First-principles data

| Compound | Symmetry | Functional | Phonon energy ħω below which 50% of the resistivity ρ(77 K) arises [meV] |
|---|---|---|---|
| Co1 Ga8 Y2 | P4/mmm, No. 123 | r2SCAN meta-GGA | 11 |